FePt2Cu (P4/mmm, #123) | DFT (r2SCAN) | bulk modulus K 221 GPa
Nb3C2 (Fddd, #70) | DFT (r2SCAN) | bulk modulus K 236 GPa
SrGa2 (P6/mmm, #191) | DFT (r2SCAN) | bulk modulus K 48 GPa
Y2ScN3 (Immm) | DFT (r2SCAN) | bulk modulus K 180 GPa
Na6GaAs3 (P21/c) | r2SCAN+rVV10 | bulk modulus K 30 GPa
TaON (C2/m) | DFT (r2SCAN) | bulk modulus K 240 GPa
BaLa2PtO5 (P4/mbm, #127) | r2SCAN+rVV10 | bulk modulus K 129 GPa
RuRh (P-6m2, #187) | DFT (r2SCAN) | bulk modulus K 313 GPa